According to PBEsol, a (010) slab of Cs₂Ir₂Pt₂GeSiAs₂ [No. 5] has a surface energy of 0.3 J m⁻².